First-principles data

We ran r²SCAN+SOC on FeV in Pm-3m (-3% biaxial strain in the (001) plane, other dimensions held) (remark: doubtful) and found that its net magnetization is 0.4 μB/atom. In the lab, unstrained FeV (CuZn type, Pm-3m) shows a saturation moment per atom of 0.49 μB (0 K, ordered state). We ran vdW-DF-C09 on ZnPt5P in P4/mmm and found that its volume per atom is 15 A^3/atom. When CaPt3Al2 in P6/mmm is calculated with MACE-MPA-0 (machine-learned potential), the elastic stiffness c44 is 55.85 GPa, the ω_max(Γ) of the simulation cell is 345.6 cm⁻¹, the Poisson's ratio (Hill) is 0.285, the longitudinal sound velocity vl (polycrystalline) is 4.461 km s⁻¹, the polycrystalline shear wave velocity is 2.447 km s⁻¹ and the Debye temperature from elastic constants is 309.8 K. We ran vdW-DF-cx on Hf2RhNi in P4/mmm and found that its density of electronic states g(E) within roughly 0.2 eV on either side of the Fermi level is 0.961 states/eV per atom. When V2CP MAX phase in P63/mmc is calculated with DFT (r2SCAN), the density of electronic states g(E) within roughly 0.2 eV on either side of the Fermi level is 0.404 states/eV per atom. We ran DFT-PBEsol on Ni2Pt2Al in C2/m (remark: without LO-TO splitting) and found that its highest optical phonon frequency at Γ is 323 cm⁻¹. When LuAlWO6 in P312 is calculated with DFT (r2SCAN), the volume per atom is 11 A^3/atom. When HgGa2Se2Te2 in C2 is calculated with evGW0@r²SCAN, the calculated min. direct gap is 1.691 eV. When PdSe2F in C2221 is calculated with DFT (r2SCAN), the lowest zone-centre optic mode frequency (negative when imaginary) is 60.21 cm⁻¹. We ran DFT-PBEsol on ScTaGa in P4/nmm and found that its compression modulus is 113 GPa. When La2Se3 in R-3c is calculated with DFT-PBEsol, the lowest zone-centre optic mode frequency (negative when imaginary) is 44.10 cm⁻¹, the Tr(κL)/3 at room temperature is 1.506 W/(m K), the κL (⊥ c, 300 K) is 1.486 W/(m K), the lattice thermal conductivity in the c direction at room temperature is 1.545 W/(m K) and the isotopically pure lattice thermal conductivity κ_pure at room temperature, averaged over x, y and z is 1.513 W/(m K). When LiCdPS4 in I-4 is calculated with DFT-PBEsol, the heat of formation is -0.6 eV per atom. When TiCu5Sb in P4/mmm is calculated with SG4, the calculated electronic band gap is 0.0 eV. When AgCu2Al in Pmm2 is calculated with PET-OMat-S (machine-learned potential) (remark: without LO-TO splitting), the highest optical phonon frequency at Γ is 268 cm⁻¹. When TaV5 in Cmmm (on the lattice of TaW5) is calculated with hybrid DFT (HSE06), the density of electronic states g(E) within roughly 0.2 eV on either side of the Fermi level is 1.385 states/eV per atom. We ran PBEsol+SOC on DyCuP2 in I-4m2 and found that its calculated electronic band gap is 0.0 eV. When Li5Ni in P-62m is calculated with MACE-MPA-0 (machine-learned potential), the compression modulus is 27 GPa. When RuPtNiAl3 in P4mm is calculated with DFT-PBEsol, the volume per atom is 13 A^3/atom. We ran PET-OMAD-S (machine-learned potential) on MgZn3S2Te2 in R3m and found that its lowest zone-centre optic mode frequency (negative when imaginary) is 27.41 cm⁻¹. When Ge3Si5 in R3m is calculated with GFN1-xTB (tight binding), the volume per atom is 23 A^3/atom. We ran optB86b-vdW on YIn4P5 in I-4m2 and found that its hole conductivity effective mass (directional harmonic mean) is 0.368 m_e. We ran hybrid DFT (HSE06) on LiZn2ScO4 in I-42m and found that its compression modulus is 107 GPa. When RbNaZnSe2 in I-4m2 is calculated with DFT-PBEsol, the elastic stiffness c13 is 12.48 GPa, the elastic stiffness c33 is 35.20 GPa, the elastic stiffness c44 is 8.05 GPa, the Poisson's ratio (Hill) is 0.282, the longitudinal sound velocity vl (polycrystalline) is 3.103 km s⁻¹ and the polycrystalline shear wave velocity is 1.708 km s⁻¹. We ran DFT-PBEsol on Zr2PtAl3 in Cmmm and found that its volume per atom is 17 A^3/atom. We ran PET-OMat-S (machine-learned potential) on HgIn2Se2Te2 in C2 and found that its lowest zone-centre optic mode frequency (negative when imaginary) is 35.31 cm⁻¹. When Ca2AgAs in Fm-3m is calculated with BEEF-vdW, the heat of formation is -0.7 eV per atom. We ran HSE06+D3(BJ) on TiF in R-3m and found that its density of electronic states g(E) within roughly 0.2 eV on either side of the Fermi level is 0.202 states/eV per atom and its ⟨vF⟩ is 1.364 10⁵ m/s. When HgCd5Se2Te4 in P3m1 is calculated with TM, the heat of formation is -0.3 eV per atom. We ran PET-MAD-S 1.6 (machine-learned potential) on Rb2IBrF2 in Cmcm and found that its Hill shear modulus is 8.44 GPa, its VRH-averaged elastic modulus E is 22.40 GPa, its ω_max(Γ) of the simulation cell is 282.1 cm⁻¹, its ΔH_mix relative to RbBrF (I4/mmm) and RbIF (I4/mmm) is -15.45 meV/atom, its Poisson's ratio (Hill) is 0.327 and its longitudinal sound velocity vl (polycrystalline) is 2.845 km s⁻¹. We ran hybrid DFT (HSE06) on Ba2AgO4 in I4/mmm and found that its volume per atom is 16 A^3/atom. We ran DFT-PBEsol on SrBi2ZrO6 in R3 (at 6 GPa) and found that its volume per atom is 15 A^3/atom. We ran PET-OMAD-S (machine-learned potential) on HgCd3Te4 in Pmm2 and found that its heat of formation is -0.3 eV per atom.